DFT results

ordered In2.5Al0.5NSb2 [Pm, No. 6] by PET-OMAD-S (machine-learned potential) => volume 25.8 Å³ per atom
InO3Sc [R3c, No. 161] by GGA-PBEsol => volume 12.1 Å³ per atom
LuAsS4 [I41/amd] by SevenNet-0 (machine-learned potential) => volume 24.6 Å³ per atom
NbTaC [P3m1] by GGA-PBE => volume 14.1 Å³ per atom
ordered Sn0.5Si0.5O2 [Pmn21, No. 31] by MACE-MPA-0+D3(BJ) (machine-learned potential) => volume 10.1 Å³ per atom
ordered Sn0.5Ge0.5Se0.25S0.5Te0.25 [Pm, No. 6] by rev-vdW-DF2 => volume 25.6 Å³ per atom
Al4P2S3 [P-6m2, No. 187] by PET-MAD-S 1.6 (machine-learned potential) => volume 18.8 Å³ per atom
Mo2Nb2W [R-3m, No. 166] by GGA-PBEsol => volume 16.2 Å³ per atom